Within HSE06 on r2SCAN+rVV10 geometries, BaTiO3 (perovskite, 8 f.u. cell, 1 Ca in place of Ba, 1 Hf in place of Ti) (one quasi-random structure, cell and atomic positions fully optimized) (remark: not checked against measurements) is found to have a ΔE vs. 0.875 BaTiO3 (perovskite) + 0.125 CaHfO3 (perovskite) of 40.4 meV per formula unit.